First-principles data

Compound  System  Method  Remark  C_Q(¹⁷O) [MHz]  EFG asymmetry parameter η
amorphous InGaZnO4  O atom (bonded to 2 In and 2 Zn; 3.33 Å from the defect) at an O vacancy (charge 0; the missing O was bonded to 1 In, 1 Ga and 1 Zn; nearest metals In at 1.6 Å, Ga at 1.7 Å, Zn at 2.2 Å, Zn at 3.0 Å and Ga at 3.6 Å)  DFT-r2SCAN  such values missed their lab check; a learned potential made the glass  1.88  0.29